At the DFT (PBE) level, SnSi3O8 (C2) shows a unit-cell parameter a of 7.331 angstrom, a lattice parameter b of 7.301 angstrom and a unit-cell edge length c of 7.341 angstrom. According to DFT (PBE), a dinickel boride(101) slab (I4/mcm) (film 6.4 angstroms in thickness) has a WF of 4.67 eV. At the PBE0@PBE level, a bismuth disulfide(001) slab (C2/m) (film 22.0 angstroms in thickness) shows a valence band maximum below the vacuum level of 5.61 eV. According to SevenNet-0+D3(BJ) (machine-learned potential), a neutral Sn-on-Se antisite (site 3 of 3) in Ca3SnSe4 (Pmmm) (32-atom cell, from the pure elements) has a formation enthalpy of 2.97 eV. At the DFT (PBE) level, the (11-20) surface of Al2PSb (R3m) (8.2 Å film) shows a valence band maximum below the vacuum level of 4.98 eV. According to DFT (PBE), a neutral O vacancy defect (Vac_O) in Ba2 La1 O6 Ta1 (R-3) (30-site supercell, all Δμ = 0 relative to the elemental phases) has a formation enthalpy of 6.28 eV. According to DFT (PBEsol), Al8 La1 Y3 (P-4m2) has a D(E) averaged from about 0.4 eV below to about 0.4 eV above EF of 0.534 states/eV per atom. According to DFT (PBEsol), B1 Rb1 S3 (P21/c) has a formation energy of -0.77 eV/atom. At the vdW-DF-C09 level, a rutile ruthenium dioxide(001) slab (film 6.2 angstroms in thickness) (remark: doubtful: it includes the strain energy of another functional's geometry) shows a surface energy γ of 2.29 J m-2. At the vdW-DF2 level, Ge incorporated on the As sublattice (Ge_As) in cadmium diarsenide (I4122) (biaxial ε∥ = +1% on (001), 6.25% Ge) (remark: doubtful: it relaxed to a cell whose proportions differ from the given one's by over 8%) shows a theoretical HOMO-LUMO gap of 0.000 eV. According to DFT (PBEsol), As incorporated on the Ge sublattice (As_Ge) (next to 4 Si) in Ge2 Si3 Sn1 (P3m1) (1 in every 8, with +1% equibiaxial strain parallel to (0001) in the ordered crystal's frame) has a theoretical HOMO-LUMO gap of 0.000 eV. According to DFT (r2SCAN), a nanosheet of Mo2 S6 W1 has a valence band maximum below the vacuum level of 6.06 eV. According to DFT (PBE), a manganese(110) slab (Fm-3m) (film 5.0 angstroms in thickness) (remark: doubtful) has a ⟨dNN⟩ of 2.316 angstrom, a film thickness t from the outermost nuclear positions of 3.334 angstrom and a minimum interatomic distance of 2.316 angstrom. At the DFT (PBE) level, tungsten mononitride (P63mc) shows a D(E) averaged from about 0.4 eV below to about 0.4 eV above EF of 0.638 states/eV per atom. According to DFT (PBEsol), a neutral Cl vacancy defect (Vac_Cl) in cesium tetrachloropalladate(II) (P4/mmm) (calculated in a cell of 28 atoms) has a total spin moment per cell of 0.998 μB and a highest spin moment of any atom of 0.595 μB. According to DFT (PBE), a neutral Na vacancy defect (Vac_Na) in Bi1 Br2 F2 Na1 (P4mm) (24-atom supercell at +2% (001) epitaxial strain) (remark: doubtful) has a total spin moment per cell of 1 μB. At the DFT (PBE) level, a Cu1 Sn1 Ti1(10-10) slab (P63mc) (film 15.3 angstroms in thickness) shows a surface energy γ of 1.31 J m-2. According to WC, Pt incorporated on the Li sublattice (Pt_Li) (site 1 of 3) in Li2 Mg1 Si1 (P-43m) (substituted fraction x = 1/16) (remark: doubtful: it includes the strain energy of another functional's geometry) has an energy of substitution of -0.92 eV. At the DFT (r2SCAN) level, the (010) surface of In2GaAlP4 (Cm) (8.0 Å film) shows an electron affinity of 3.98 eV. According to PBE+D3(BJ), beta-germanium nitride (P63/m) (remark: doubtful: it includes the strain energy of another functional's geometry) has a formation energy of -0.08 eV/atom. When Ge3N4 (phase not stated) is measured, the formation enthalpy is -61.9 kJ/mol (298 K). According to DFT (PBE), lutetium nickel borocarbide (I4/mmm) has a volume per atom of 10.6 A^3/atom. At the DFT (PBEsol) level, a silver copper sulfide(010) slab (Pnma) (film 7.9 angstroms in thickness) shows an electron affinity of 4.12 eV. According to DFT (PBE), In1 Sn1 (C2/m) has a volume per atom of 27.9 A^3/atom. At the optB88-vdW level, ordered Sn0.5Ge0.5 (P3m1) shows a D(E) averaged from about 0.4 eV below to about 0.4 eV above EF of 0.155 states/eV per atom. At the PBE+D3(BJ) level, a neutral Se-on-S antisite (Se_S) in ordered GaSe0.75S0.25 (P3m1) (calculated in a cell of 32 atoms) shows a mean radial shift ⟨Δr⟩ of the defect's first neighbours (negative if inward) of 0.041 angstrom and a max. displacement of host atoms of 0.041 angstrom. At the DFT (r2SCAN) level, Ge2 Ni1 Pd1 (Pmn21) shows a volume per atom of 14.8 A^3/atom. At the PET-OMAD-S (machine-learned potential) level, a neutral Li interstitial in 2H-SiC (P63mc) (under +1.5% of biaxial strain in the (0001) plane, 36-atom cell, C-rich) shows a formation enthalpy of 1.02 eV. At the hybrid DFT (HSE06) level, the (11-20) surface of Al2AsSb (R3m) (6.3 Å film) shows a valence band maximum below the vacuum level of 5.47 eV. At the PET-MAD-S 1.6 (machine-learned potential) level, P substituting for C (next to 6 Ta) in HfTa4C5 (C2/m) (1 in 15) shows an energy of substitution of 1.32 eV. According to HSE06@PBE, an ilmenite sodium niobate(10-11) slab (film 17.7 angstroms in thickness) has an electron affinity of 1.89 eV. At the DFT (PBE) level, an In1 Tl1(10-10) slab (R-3m) (film 5.0 angstroms in thickness) shows a surface energy γ of 0.32 J m-2. According to DFT-LDA, Ni incorporated on the Cu sublattice (Ni_Cu) (next to 4 Al and 4 Cu) in D03 Cu3Al (substituted fraction x = 1/24) has an energy of substitution of -0.50 eV.